First-principles data

GGA-PBEsol gives Co2NiSn3 in C2/m a lowest optical phonon at the zone centre (negative if imaginary) of -48.96 cm⁻¹.
SCAN predicts that alpha-NaFeO2-type SrHfN2 (-2% (0001) biaxial strain) has an energy relative to the unstrained cell of 15.98 meV/atom and a mean in-plane stress, positive in tension of -8.689 GPa.
r²SCAN predicts that Zn3In2Se6 in R3 has a calculated band gap of 1.4 eV.
optB88-vdW predicts that HfRuSn in F-43m has a volume of 21 Å³/atom.
GGA-PBEsol predicts that ZnLaAg2 in R-3m has a volume of 22 Å³/atom.
r²SCAN predicts that Li3BrICl in Cc has a volume of 26 Å³/atom.
PET-MAD-S 1.6+D3(BJ) (machine-learned potential) gives tetragonal hafnium oxide (+1.2% (100) biaxial strain) an energy relative to the unstrained cell of 3.222 meV/atom and a mean in-plane stress, positive in tension of 3.699 GPa.
HSE predicts that ordered Mg0.5Zn0.5S in Pna21 has a formation energy of -1.3 eV/atom.
SevenNet-0 (machine-learned potential) predicts that LaNiAuGa in R3m has a volume of 21 Å³/atom.
r²SCAN predicts that CuGa3As2Te2 in P-4m2 (+0.5% (110) biaxial strain) has a calculated smallest direct gap of 0.297 eV.
r²SCAN gives BaCa2PAs in P4mm a lattice constant a of 5.023 Å, a lattice constant c of 7.193 Å, a density of 2.959 g/cm³, a mean distance to the nearest neighbour of 2.864 Å and a mean distance from As to its 4 nearest neighbours of 3.048 Å.
GGA-PBEsol predicts that Ag3TlBi2O6 in C2/m has a formation energy of -0.7 eV/atom.
r²SCAN gives ScTa3Ag4 in I4mm a density of 11.81 g/cm³, a mean distance to the nearest neighbour of 2.814 Å, a lattice constant a of 4.758 Å, a lattice constant c of 12.66 Å and a mean distance from the Ta site to its 14 nearest neighbours of 3.058 Å.
r²SCAN predicts that NaH3N3C3O3Cl in R3m has a volume of 13 Å³/atom.
r²SCAN predicts that PtRuCuAl3 in Pmm2 has a volume of 16 Å³/atom.
r²SCAN predicts that Ba2HgBiSb in P21/m has a density of 6.790 g/cm³, a mean distance to the nearest neighbour of 3.218 Å, a lattice constant a of 8.875 Å, a lattice constant b of 5.206 Å, a lattice constant c of 9.255 Å and a β of the conventional cell of 112.8 °.
LDA gives NbPt3 in P63/mmc a density of states within about 0.4 eV of the Fermi level of 0.615 states/eV per atom.
GGA-PBEsol predicts that ScGaAu2O6 in P2/m has a lowest optical phonon at the zone centre (negative if imaginary) of 48.04 cm⁻¹.
r²SCAN predicts that Sc2WN4 in Fddd (remark: without LO-TO splitting) has a highest zone-center phonon of 953 cm-1.
r2SCAN-L gives LiSr2NS in P4/mmm a hole mass (harmonic mean over directions) of 0.795 m_e.
r²SCAN gives ordered Ta1.5Nb2.5Au in Amm2 (pressure: 8 GPa) a longest distance from Nb to its first shell of neighbours of 3.415 Å and a change in volume of -3.907 %.
OFR2 predicts that In2GaAl2N5 in I-4m2 has a volume of 13 Å³/atom.
r²SCAN predicts that InGaPAs in Pmm2 (-1.2% uniaxial strain along [001]) has a lattice constant a of 4.079 Å, a lattice constant b of 4.106 Å, a lattice constant c of 5.747 Å, a density of 5.010 g/cm³, a mean distance to the nearest neighbour of 2.455 Å and a shortest distance from Ga to its first shell of neighbours of 2.407 Å.
TPSS gives Sc2MnFeAu8 in I4/mmm a magnetic moment of 0.6 μB/atom.
HSE gives L12 Ni3Fe in Pm-3m a lowest optical phonon at the zone centre (negative if imaginary) of 212.9 cm⁻¹.
BLYP+D3(BJ) gives BaSrMgB2S6 in Cm (+1% (100) biaxial strain) a calculated band gap of 1.7 eV.
r²SCAN gives ordered Rb0.8K0.2H in R-3m (-3% (0001) biaxial strain) a volume of 25 Å³/atom.
HSE gives KHBr2 in R-3m a volume of 37 Å³/atom.
GFN1-xTB (tight binding) gives Ge7C in Pm a lowest optical phonon at the zone centre (negative if imaginary) of -99.62 cm⁻¹.
SevenNet-0 (machine-learned potential) gives Au2PdIn in I-4m2 a volume of 18 Å³/atom.
GGA-PBEsol gives In2AlP2As in I-4m2 (pressure: 2 GPa) a volume of 24 Å³/atom.
r²SCAN gives MgNb2Rh3 in P4/mmm a density of states within about 0.2 eV of the Fermi level of 0.839 states/eV per atom, a Drude plasma energy (mean over directions) of 5.823 eV, a Drude plasma energy (in the basal plane) of 6.136 eV, a Drude plasma energy (along c) of 5.139 eV, a resistivity times mean free path, ρλ (mean over directions) of 7.878 10⁻¹⁶ Ω m² and a resistivity times mean free path, ρλ (in the basal plane) of 7.021 10⁻¹⁶ Ω m².